{"formula": "GaN", "case": "N vacancy defect neighboring Ga-site Be (Vac_N–Be_Ga), defect charge +1, electron spin 1/2, point symmetry close to C_3v", "xc": "r²SCAN on HSE06 geometries", "remark": "this charge is never the stable one", "sum of Be atomic spin populations [electrons]": 0.03, "sum of Ga atomic spin populations [electrons]": 0.61, "sum of N atomic spin populations [electrons]": 0.36}
{"formula": "β-Ga₂O₃", "sg": "C2/m, no. 12", "case": "O-site S neighboring Ga-site Be (S_O–Be_Ga), 0 charge state, total spin 1/2, 4-fold coordinated Ga site (mean Ga–O distance 1.84 Å) and 3-fold coordinated O site (mean O–Ga distance 1.91 Å), approximate point group Cs", "xc": "PBEsol on HSE06 geometries", "remark": "this charge is never the stable one", "sum of Be atomic spin populations [electrons]": 0.01, "sum of Ga atomic spin populations [electrons]": 0.01, "sum of O atomic spin populations [electrons]": 0.38, "sum of S atomic spin populations [electrons]": 0.60}
{"formula": "4H-SiC", "case": "C-site Cl neighboring Si-site Be (Cl_C–Be_Si), 4H phase, S = 1/2 center at the C h site and Si k site, net charge 0 e, local symmetry close to C1", "xc": "r²SCAN on HSE06 geometries", "sum of Be atomic spin populations [electrons]": 0.00, "sum of C atomic spin populations [electrons]": 0.28, "sum of Cl atomic spin populations [electrons]": 0.02, "sum of Si atomic spin populations [electrons]": 0.70}